ordered HgTe0.25Se0.75 (space group P-43m) was studied in PET-OMAD-S (machine-learned potential), where its E_form equals -0.2 eV per atom.